First-principles data

LaSi2 (I41/amd), randomly placed Si vacancies, 6.2 per 100 lattice sites, or 9% of the Si sites by DFT (PBEsol) (remark: from only one cell) → typical distance from La to the nearest La 4.05 Å, typical distance from La to the nearest Si 3.10 Å, typical distance from Si to the nearest Si 2.36 Å